When YGe<sub>2</sub>NbO<sub>8</sub> [I-4] (uniaxially strained by -1% along [100]) is calculated with PBEsol, the computed minimum direct energy gap is 2.994 eV. When SiZrO4 [I-4m2] (-3.6% biaxial strain in the (001) plane, other dimensions held) is calculated with LDA, the computed minimum direct energy gap is 3.301 eV.